When NbCrTe5 (space group P2_1/m) is calculated with PET-OMat-S (machine-learned potential), the enthalpy of formation is -0.30 eV/atom.
When a neutral Ni vacancy in TiV2NiSi2 (space group R-3m) (24-atom cell) is calculated with LDA, the density of electronic states g(E) within roughly 0.4 eV on either side of the Fermi level is 1.062 states/eV per atom.